crystal, system, functional, remark, result
InAs (F-43m) with 6.25% of the In atoms replaced by Ga (1.1×10²¹ cm⁻³), "periodic doping, neutral charge state, lattice vectors held at pristine r2SCAN+rVV10 values, SOC off", TASK on r²SCAN geometries, not checked against measurements, calculated EC − EV of the undoped host 0.674 eV; calculated lowest unoccupied minus highest occupied band energy in the doped supercell over the k-point set 0.620 eV
isolated atom of krypton, "spin-unrestricted, lowest state obtained", scalar-relativistic r²SCAN, -, net number of unpaired spins 0.00; highest occupied orbital energy -9.65 eV